crystal, symmetry, method, calculated E_g [eV]
TiSiP, P4/nmm, TPSS, 0.00